* β-silicon nitride, Hf on the Si site paired with B on the Si site, charge 0, C1 but nearly Cs symmetry: RPBE at r2SCAN's lattice mean distance from B to 3 N neighbours (for the defect's B) 1.565 Å